Task: estimate the transition-state theory on r2SCAN+rVV10 result for the reaction C4H4N* + H* → pyrrole at a full inhibitor layer of pyrrole (bound by pyrrole + OH* → C4H4N* + H2O; 3.3 per nm²) on amorphous HfO2 with 6.7 OH per nm² (1.19 nm² cell) (remark: this method missed its lab check on layers' densities and losses; one patch of a glass that a learned potential made).
Answer: kB T² d ln k_fwd/dT at 250 °C 0.49 eV, base-10 logarithm of the forward frequency factor in s⁻¹ at 250 °C 12.9, log10(kf/s⁻¹) at 250 °C 8.2, log10 of the reverse rate constant in s⁻¹ at 250 °C 11.0, Arrhenius activation energy for desorption of the gaseous product at 250 °C 0.67 eV and log10 of the pre-exponential factor for product desorption in s⁻¹ at 250 °C 16.8

Q: What does transition-state theory on HSE06-D3(BJ)//r2SCAN+rVV10 give for the reaction N-H* + HfCp(NMe2)3 → N-Hf(C5H5)(NMe2)2* + HNMe2 (HfCp(NMe2)3 = (cyclopentadienyl)tris(dimethylamido)hafnium) at a full inhibitor layer of acetylacetone (enol) (bound by Hacac + NH2* → C5H7O2* + NH3; 3.4 per nm²) on NH₂/NH-terminated amorphous Si₃N₄ (4.3 NH₂/nm², 4.3 NH/nm²) (1.16 nm² cell, gas at 10 Pa) (remark: not checked against measurements; from a constrained structure, not a true saddle; its edge-sharing tetrahedra may be unusually reactive; one patch of a glass that a learned potential made; the slab has a lower form; with estimated vibrations)?
A: The base-10 logarithm of the unimolecular rate constant from the adsorbed state in s⁻¹ at 250 °C is -65.5.

Task: estimate the detailed balance with unit sticking on optB88-vdW//rev-vdW-DF2 result for WF₆ adsorbate on the silicon-terminated (112) face of tetragonal-phase WSi₂ (remark: the same calculation in rev-vdW-DF2 missed its lab check on binding energies).
Answer: log10 of the rate constant for desorption in s⁻¹ at 200 °C 3.7, log10 of the rate constant for desorption in s⁻¹ at 300 °C 5.7 and log10 of the rate constant for desorption in s⁻¹ at 400 °C 7.0

Q: What does ωB97M-V without VV10//ωB97X-D3(BJ) give for gaseous SnH3(NiPr2) (name: (diisopropylamido)trihydridotin) (remark: not checked against measurements)?
A: The mean static electronic polarisability is 18.3 Å³.

Task: estimate the HSE06-D3(BJ) on r2SCAN+rVV10 geometries result for a 5-layer stack of WS2 in AbA BcB CaC AcA CbC stacking (sites lettered from the bottom, anions in capitals) (remark: not checked against measurements).
Answer: electrostatic potential of the top vacuum region relative to the bottom one -146.3 mV and out-of-plane polarization P_2D (positive upward) -1.295 pC/m

Task: estimate the r2SCAN meta-GGA result for interstitial O in alpha-Al2O3 (R-3c) (charge +1, C1 symmetry, local vibrational mode: the only one, mainly a stretch of O-O).
Answer: mode kinetic energy fraction on the defect O 0.48, fraction of the mode's kinetic energy on one O atom 1.36 Å from the defect O atom 0.46 and inclination to the c axis of the motion of the oxygen atom in the defect 89 °

Task: estimate the optB88-vdW//r2SCAN+rVV10 result for the reaction MoO2Cl2 → MoO2Cl* + Cl* at a full inhibitor layer of aniline (bound by aniline → aniline*; 1.8 per nm²), less one molecule per cell, on bare Pt(111) surface (1.67 nm² cell) (remark: not checked against measurements).
Answer: ΔETS (vs. separated reactants) -1.52 eV, activation barrier from the adsorbed state 0.22 eV, increase in TS energy caused by the inhibitor, relative to the uninhibited surface, each at its best site -0.42 eV and reaction energy to the adsorbed products, relative to the separated reactants -2.03 eV

Task: estimate the DFT (PBEsol) result for wurtzite AlN in which Mg replaces 2.08% of the cations and O replaces 2.08% of the anions (stress-free, one quasi-random Al47MgN47O cell).
Answer: static relative permittivity εr normal to c at constant strain 8.23 and c-axis static dielectric constant, strain-clamped 9.83

Task: estimate the ωB97M-V//ωB97X-D3(BJ) result for the gas-phase dissociation Si(SiH3)⁻ → Si⁻ + SiH3 (remark: not checked against measurements).
Answer: dissociation energy D_0 2.91 eV

Q: What does LAK on r2SCAN geometries give for an O atom (bonded to 3 Ga at 1.83 to 2.07 Å) in Ga₂O₃ in the amorphous phase (defect-free, quenched sample 1) (remark: such values missed their lab check; a learned potential made the glass)?
A: The oxygen-17 quadrupolar coupling C_Q is 6.44 MHz.

Q: What does r2SCAN-D4//ωB97X-D3(BJ) give for the gas-phase dissociation Zr(NH2)2(NMe2) → Zr(NH2)(NMe2) + NH2 (remark: not checked against measurements; a ground state's spin is unsure)?
A: The bond dissociation energy at 0 K is 4.38 eV.

Task: estimate the LAK on r2SCAN geometries result for an O atom (bonded to 2 In and 1 Ga at 1.84 to 2.12 Å) in reduced-density amorphous InGaZnO₄ (ρ = 4.75 g cm⁻³) (defect-free, quenched sample 5) (remark: such values missed their lab check; a learned potential made the glass).
Answer: oxygen-17 quadrupolar coupling C_Q 4.70 MHz

Q: What does ωB97M-V//ωB97X-D3(BJ) give for dissociative attachment of an electron to an isolated GaBr₃(py) molecule to give GaBr₂(py) and an atomic bromine anion (py: pyridine) (remark: not checked against measurements)?
A: The thermodynamic threshold (T = 0 K) is 0.54 eV.

Task: estimate the PBEsol ΔSCF on r2SCAN+rVV10 geometries result for a C atom (in C3H8N; bonded to 2 H, N and C; one of 2 alike) of reacted Hf(NEtMe)4 (split into C6H16HfN2 (on O and Si) and 2 × C3H8N (on Si)) on dried amorphous SiO2, with strained, exposed Si and 1.4 free OH per nm² (coverage 0.69 per nm²) (remark: its lab check passed, but had no case like this; one small patch, and a learned potential made the glass; the surface is metastable, as it has a lower form; other products may be lower).
Answer: C 1s BE (vs. E_vac of the adsorbate-free surface, one-point calibration to experiment) 291.10 eV

Q: What does RPBE//rev-vdW-DF2 give for the reaction Mo((CH3)3CN)2(N(CH3)2)(NH)* → Mo((CH3)3CN)2(N(CH3)2)N* + H* on Mo/N-terminated β-Mo2N(001) (remark: this method puts whole depositions too far uphill; the program warned about an electronic state)?
A: The surface reaction energy ΔE, each adsorbate in its own cell is 0.13 eV.

Q: What does CCSD(T) with measured sublimation enthalpies give for the reaction Rh(EtCp)(chd)(g) + 13 NH3(g) → Rh(s) + 13 HCN(g) + 43/2 H2(g) (chd: 1,3-cyclohexadiene)?
A: The ΔHr at 298 K is 22.05 eV.

Task: estimate the transition-state theory on r2SCAN-D4//PBE0-D3(BJ) with Lindemann falloff result for the gas-phase reaction Zn(C2H5)(dmap) → Zn(C2H5)(CH3) + CH3N(CH3)CH2CHO (dmap: 1-dimethylamino-2-propoxide) (remark: the same calculation in ωB97M-V missed its lab check on main-group rates).
Answer: log10 k (s⁻¹) at 300 °C in 100 Pa N₂ -3.3

Q: What does r2SCAN meta-GGA give for hydrogen interstitial defect in a-In-Sn-O, In/Sn = 9/1 (charge -1, with H bonded to In at 1.79 Å, In at 1.98 Å, and 2.46 Å from the nearest O) (remark: a learned potential made the glass; this method's wavenumbers just missed their lab check)?
A: The highest harmonic vibrational frequency of H is 1718 1/cm and the Bader net charge on hydrogen is -0.44 e.

Q: What does r2SCAN meta-GGA give for the N interstitial (Nᵢ) in diamond cubic Si (Fd-3m) (charge +1) (remark: rough, as an atom is too loosely held to be harmonic)?
A: The k_stretch(N–Si) for the nearest Si is 23.0 eV/Å² and the N–Si stretching force constant for the 2nd to 3rd nearest Si atoms is 12.3 eV/Å².

Task: estimate the r2SCAN meta-GGA result for fluorine incorporated in place of oxygen in an amorphous Ga-Zn-O network (Ga-to-Zn ratio of 1 to 2) (charge -1, as a fluoride ion, with two electrons trapped near it, with F bonded to Ga at 1.87 Å, Zn at 2.03 Å) (remark: a learned potential made the glass).
Answer: harmonic wavenumber of the highest localised defect vibration (host immobilised) 456 1/cm and net atomic charge of that F from Bader analysis -0.80 e

Q: What does r2SCAN+rVV10 give for Sn-doped rutile TiO₂ (6 Sn replacing Ti in 8 formula units) (one quasi-random cell, stress-free, space group Cm, the ideal rutile cell's axes a ≤ b) (remark: not checked against measurements; functionals disagree on whether it's polar; the cell is polar, so this may be a frozen ferroelectric's response; undoped rutile TiO2 comes out much too soft; includes local shifts around the defects)?
A: The point-charge polarization with formal ionic charges is 2.6 μC/cm².

Q: What does rev-vdW-DF2 give for the reaction Ru(Me-amd)(CO)* → Ru(CO)* + Me-amd* on Ru(10-11) (Me-amd: N,N'-dimethylacetamidinate)?
A: The Ru-N bond length in the transition state (breaking bond) is 2.97 Å, the TS imaginary mode frequency with a frozen slab (absolute value) is 118 1/cm, the net Bader charge on the adsorbate in the activated complex is -0.81 e and the ZPE difference between transition state and initial state is -0.04 eV.

Q: What does rev-vdW-DF2//r2SCAN+rVV10 give for the reaction Zr* + 4 F* + 2 SiCl4(g) → Zr vacancy + ZrF2Cl2(g) + 2 SiFCl3(g) at a top Zr atom (originally bonded to already come out onto the surface, 6.4 Å from its site, and has 6 F) on fluorine-terminated m-ZrO₂(-111) with a F surface density of 18.0 nm⁻² (in a rebuilt form of the surface, 1.33 nm² cell) (remark: r2SCAN+rVV10 missed its lab check on which materials etch; the surface has many rebuilt forms, and lower ones may exist; the surface is metastable, as it has a lower form)?
A: The overall reaction energy per removed atom is 1.51 eV.

Q: What does transition-state theory on rev-vdW-DF2//r2SCAN+rVV10 give for the reaction Ru(EtCp)2 → C14H17Ru* + H* (by C-H scission, on the surface's metal atoms; Ru(EtCp)2 = bis(ethylcyclopentadienyl)ruthenium) at a full inhibitor layer of benzotriazole (bound by benzotriazole → C6H4N3* + ½ H2; 5.0 per nm²), less one molecule per cell, on bare TiN(100) (1.78 nm² cell, gas at 10 Pa) (remark: not checked against measurements; from a constrained structure, not a true saddle; the final products' energy is unknown; with estimated vibrations)?
A: The log10 of net reaction events per site per second at 150 °C, disregarding competing reactions is -38.9, the log10 of net reaction events per site per second at 250 °C, disregarding competing reactions is -31.7 and the log10 of net reaction events per site per second at 350 °C, disregarding competing reactions is -26.7.